First-principles data

HfPt$_{3}$S$_{3}$Te$_{4}$Se, isolated sheet
functional: DFT (PBEsol)
mixing enthalpy ΔH$_{mix}$ with respect to HfPt$_{3}$S$_{3}$Se$_{5}$ and HfPt$_{3}$S$_{3}$Te$_{5}$ in the same 2D structure: 9.125 meV atom⁻¹

HfPt$_{3}$S$_{3}$Te$_{2}$Se$_{3}$, isolated sheet
functional: DFT (PBE)
remark: doubtful: it includes the strain energy of another functional's geometry
mixing enthalpy ΔH$_{mix}$ with respect to HfPt$_{3}$S$_{3}$Se$_{5}$ and HfPt$_{3}$S$_{3}$Te$_{5}$ in the same 2D structure: 4.878 meV atom⁻¹